Computed values

Compound & Space group & Case & Method & Result \\
\hline
Eu2BiSb2 & Immm & -1% uniaxial strain along [010] & DFT (PBEsol) & longest center-to-vertex distance in the Bi coordination polyhedron 3.301 Å; ⟨ε⊥⟩ 0.228 % \\
La3LuBiSb3 & Amm2 & - & r2SCAN meta-GGA & longest center-to-vertex distance in the Bi coordination polyhedron 3.333 Å \\